crystal, symmetry, functional, remark, "energy of mixing ΔE_mix (reference states: MgCdZnO3 and MgCdCaO3, both in space group Cm) [meV/atom]"
Mg2Cd2CaZnO6, Cm, GGA-PBEsol, doubtful: the cell and its end members may not have kept one structure, 18.36